Calculated properties

Q: What does r2SCAN0 give for tetragonal Sr2Ba2As2O (I4/mmm) (lattice fixed to that of Ba2Ca2As2O) (remark: doubtful)?
A: The calculated minimum direct band gap is 1.819 eV.

Q: What does optB88-vdW give for tetragonal intermetallic ZrZnIn2 (P4/mmm)?
A: The DOS within ~0.2 eV of EF is 0.302 states/eV per atom and the mean magnitude of the group velocity on the Fermi surface is 7.660 10⁵ m/s.